DFT results

## Y2PbTe (space group I41/amd)
r2SCAN+rVV10 results
phonon mean free path at which the normalized cumulative κ_L reaches 0.5 (BTE with r2SCAN, T = 300 K): 51.3 nm
proportion of heat-carrying phonon scattering due to four-phonon interactions in an r2SCAN BTE calculation at room temperature: 10.7 %

## In5SnSb3Te (space group P1, triclinic)
DFT-r2SCAN results
phonon mean free path at which the normalized cumulative κ_L reaches 0.5 (BTE with r2SCAN, T = 300 K): 157.0 nm
proportion of heat-carrying phonon scattering due to four-phonon interactions in an r2SCAN BTE calculation at room temperature: 16.0 %

## SrCa2WN4 (space group Pbca)
DFT-r2SCAN results
phonon mean free path at which the normalized cumulative κ_L reaches 0.5 (BTE with r2SCAN, T = 300 K): 38.1 nm
proportion of heat-carrying phonon scattering due to four-phonon interactions in an r2SCAN BTE calculation at room temperature: 8.1 %

## La5B4N9 (space group Pbcm, orthorhombic)
DFT-r2SCAN results
phonon mean free path at which the normalized cumulative κ_L reaches 0.5 (BTE with r2SCAN, T = 300 K): 26.7 nm
proportion of heat-carrying phonon scattering due to four-phonon interactions in an r2SCAN BTE calculation at room temperature: 11.6 %

## CuCoMn4S8 (space group F-43m)
DFT-r2SCAN results
phonon mean free path at which the normalized cumulative κ_L reaches 0.5 (BTE with r2SCAN, T = 300 K): 91.6 nm
proportion of heat-carrying phonon scattering due to four-phonon interactions in an r2SCAN BTE calculation at room temperature: 5.0 %

## YNbN2 (space group P63/mmc, hexagonal)
DFT-r2SCAN results
phonon mean free path at which the normalized cumulative κ_L reaches 0.5 (BTE with r2SCAN, T = 300 K): 155.2 nm
proportion of heat-carrying phonon scattering due to four-phonon interactions in an r2SCAN BTE calculation at room temperature: 9.3 %

## CaGd2O4 (space group Fd-3m, cubic)
DFT-r2SCAN results
phonon mean free path at which the normalized cumulative κ_L reaches 0.5 (BTE with r2SCAN, T = 300 K): 147.0 nm
proportion of heat-carrying phonon scattering due to four-phonon interactions in an r2SCAN BTE calculation at room temperature: 4.5 %

## lanthanum heptatantalate (space group P-6c2, hexagonal)
DFT-r2SCAN results
phonon mean free path at which the normalized cumulative κ_L reaches 0.5 (BTE with r2SCAN, T = 300 K): 69.1 nm
proportion of heat-carrying phonon scattering due to four-phonon interactions in an r2SCAN BTE calculation at room temperature: 11.8 %

## monoclinic CuMnO2
DFT-r2SCAN results
phonon mean free path at which the normalized cumulative κ_L reaches 0.5 (BTE with r2SCAN, T = 300 K): 92.2 nm
proportion of heat-carrying phonon scattering due to four-phonon interactions in an r2SCAN BTE calculation at room temperature: 13.9 %

## Sc2IrO6 (space group P42/mnm, tetragonal)
DFT-r2SCAN results
phonon mean free path at which the normalized cumulative κ_L reaches 0.5 (BTE with r2SCAN, T = 300 K): 66.0 nm
proportion of heat-carrying phonon scattering due to four-phonon interactions in an r2SCAN BTE calculation at room temperature: 4.0 %

## ordered In0.5Al0.5O (space group R-3m, rhombohedral)
DFT-r2SCAN results
phonon mean free path at which the normalized cumulative κ_L reaches 0.5 (BTE with r2SCAN, T = 300 K): 49.6 nm
proportion of heat-carrying phonon scattering due to four-phonon interactions in an r2SCAN BTE calculation at room temperature: 9.6 %

## NaCl-type manganese(II) telluride
r2SCAN+rVV10 results
phonon mean free path at which the normalized cumulative κ_L reaches 0.5 (BTE with r2SCAN, T = 300 K): 10.6 nm
proportion of heat-carrying phonon scattering due to four-phonon interactions in an r2SCAN BTE calculation at room temperature: 17.8 %

## ordered Hg0.75Cd0.25Te (space group P-43m, cubic)
r2SCAN+rVV10 results
phonon mean free path at which the normalized cumulative κ_L reaches 0.5 (BTE with r2SCAN, T = 300 K): 6.1 nm
proportion of heat-carrying phonon scattering due to four-phonon interactions in an r2SCAN BTE calculation at room temperature: 51.0 %

## Gd3AlO (space group Pm-3m)
r2SCAN+rVV10 results
phonon mean free path at which the normalized cumulative κ_L reaches 0.5 (BTE with r2SCAN, T = 300 K): 32.5 nm
proportion of heat-carrying phonon scattering due to four-phonon interactions in an r2SCAN BTE calculation at room temperature: 11.6 %

## MgVO3 (space group Cmcm)
DFT-r2SCAN results
phonon mean free path at which the normalized cumulative κ_L reaches 0.5 (BTE with r2SCAN, T = 300 K): 61.9 nm
proportion of heat-carrying phonon scattering due to four-phonon interactions in an r2SCAN BTE calculation at room temperature: 22.0 %

## MnZr2Se4 (space group C2/m, monoclinic)
DFT-r2SCAN results
phonon mean free path at which the normalized cumulative κ_L reaches 0.5 (BTE with r2SCAN, T = 300 K): 25.4 nm
four-phonon contribution to the total scattering rate of heat-carrying phonons at room temperature (r2SCAN): 6.17 %

## Ra2MnS3 (space group Pnma, orthorhombic)
r2SCAN+rVV10 results
phonon mean free path at which the normalized cumulative κ_L reaches 0.5 (BTE with r2SCAN, T = 300 K): 55.4 nm
proportion of heat-carrying phonon scattering due to four-phonon interactions in an r2SCAN BTE calculation at room temperature: 5.5 %

## LiInCr4S8 (space group F-43m)
DFT-r2SCAN results
phonon mean free path at which the normalized cumulative κ_L reaches 0.5 (BTE with r2SCAN, T = 300 K): 151.4 nm
proportion of heat-carrying phonon scattering due to four-phonon interactions in an r2SCAN BTE calculation at room temperature: 4.1 %
r2SCAN isotope effect P = (κ_pure − κ_nat)/κ_nat on the lattice thermal conductivity at room temperature: 1.1 %

## SrSi4O9 (space group P321, trigonal)
DFT-r2SCAN results
phonon mean free path at which the normalized cumulative κ_L reaches 0.5 (BTE with r2SCAN, T = 300 K): 7.9 nm
proportion of heat-carrying phonon scattering due to four-phonon interactions in an r2SCAN BTE calculation at room temperature: 7.2 %

## Ag6Pb3ZnFe2S12 (space group I-4, tetragonal)
DFT-r2SCAN results
phonon mean free path at which the normalized cumulative κ_L reaches 0.5 (BTE with r2SCAN, T = 300 K): 24.9 nm
proportion of heat-carrying phonon scattering due to four-phonon interactions in an r2SCAN BTE calculation at room temperature: 25.9 %

## SrHfP2 (space group R-3m, rhombohedral)
DFT-r2SCAN results
phonon mean free path at which the normalized cumulative κ_L reaches 0.5 (BTE with r2SCAN, T = 300 K): 27.4 nm
proportion of heat-carrying phonon scattering due to four-phonon interactions in an r2SCAN BTE calculation at room temperature: 8.1 %

## CdGa4Bi4S (space group R3m, rhombohedral)
r2SCAN+rVV10 results
phonon mean free path at which the normalized cumulative κ_L reaches 0.5 (BTE with r2SCAN, T = 300 K): 233.9 nm
proportion of heat-carrying phonon scattering due to four-phonon interactions in an r2SCAN BTE calculation at room temperature: 30.3 %

## VS3 (space group P21/m, monoclinic)
r2SCAN+rVV10 results
phonon mean free path at which the normalized cumulative κ_L reaches 0.5 (BTE with r2SCAN, T = 300 K): 27.9 nm
proportion of heat-carrying phonon scattering due to four-phonon interactions in an r2SCAN BTE calculation at room temperature: 14.9 %

## BiMg2FeO6 (space group R3)
DFT-r2SCAN results
phonon mean free path at which the normalized cumulative κ_L reaches 0.5 (BTE with r2SCAN, T = 300 K): 88.7 nm
proportion of heat-carrying phonon scattering due to four-phonon interactions in an r2SCAN BTE calculation at room temperature: 2.6 %

## MgAlCrS4 (space group Imma, orthorhombic)
r2SCAN+rVV10 results
phonon mean free path at which the normalized cumulative κ_L reaches 0.5 (BTE with r2SCAN, T = 300 K): 109.7 nm
proportion of heat-carrying phonon scattering due to four-phonon interactions in an r2SCAN BTE calculation at room temperature: 3.9 %

## Mn2ScO6 (space group P-31m)
DFT-r2SCAN results
phonon mean free path at which the normalized cumulative κ_L reaches 0.5 (BTE with r2SCAN, T = 300 K): 31.0 nm
proportion of heat-carrying phonon scattering due to four-phonon interactions in an r2SCAN BTE calculation at room temperature: 3.0 %

## Bi2Te (space group P-3m1, trigonal)
r2SCAN+rVV10 results
phonon mean free path at which the normalized cumulative κ_L reaches 0.5 (BTE with r2SCAN, T = 300 K): 17.9 nm
proportion of heat-carrying phonon scattering due to four-phonon interactions in an r2SCAN BTE calculation at room temperature: 18.8 %

## ZnRuO4 (space group P2/c)
DFT-r2SCAN results
phonon mean free path at which the normalized cumulative κ_L reaches 0.5 (BTE with r2SCAN, T = 300 K): 17.2 nm
proportion of heat-carrying phonon scattering due to four-phonon interactions in an r2SCAN BTE calculation at room temperature: 6.5 %
ratio of polycrystalline to single-crystal lattice thermal conductivity for 50 nm grains at room temperature in r2SCAN: 68.1 %

## MgFe2PdO6 (space group R3, rhombohedral)
DFT-r2SCAN results
phonon mean free path at which the normalized cumulative κ_L reaches 0.5 (BTE with r2SCAN, T = 300 K): 56.3 nm
four-phonon contribution to the total scattering rate of heat-carrying phonons at room temperature (r2SCAN): 4.18 %

## CuVF6 (space group P-1)
DFT-r2SCAN results
phonon mean free path at which the normalized cumulative κ_L reaches 0.5 (BTE with r2SCAN, T = 300 K): 11.5 nm
proportion of heat-carrying phonon scattering due to four-phonon interactions in an r2SCAN BTE calculation at room temperature: 17.0 %

## Bi2SnTe4 (space group R-3m, rhombohedral)
r2SCAN+rVV10 results
phonon mean free path at which the normalized cumulative κ_L reaches 0.5 (BTE with r2SCAN, T = 300 K): 13.5 nm
proportion of heat-carrying phonon scattering due to four-phonon interactions in an r2SCAN BTE calculation at room temperature: 10.0 %

## ZnBe2S3 (space group Fdd2, orthorhombic)
DFT-r2SCAN results
phonon mean free path at which the normalized cumulative κ_L reaches 0.5 (BTE with r2SCAN, T = 300 K): 345.6 nm
κ_L (avg., isotopically pure, 300 K, r2SCAN-BTE): 20.43 W/mK
proportion of heat-carrying phonon scattering due to four-phonon interactions in an r2SCAN BTE calculation at room temperature: 4.9 %